First-principles data

| Compound | Theory | Remark | Forward activation barrier from the adsorbed reactant [eV] |
|---|---|---|---|
| the reaction CH3CH2CH2* → CH3CH2CH* + H* on Co/Si-terminated CoSi(100) | rev-vdW-DF2 | this method missed its lab check | 0.58 |